Calculated properties

compound, symmetry, functional, average DOS within approximately ±0.2 eV of the Fermi level [states/eV per atom]
Ta2CSe2, R-3m, r²SCAN+D3(BJ), 0.181